{"compound": "Fe5AlSi4", "space_group": "Cmmm", "system": "(010) surface", "method": "RPBE", "adsorption energy of intact H2 (RPBE) [eV]": -0.32}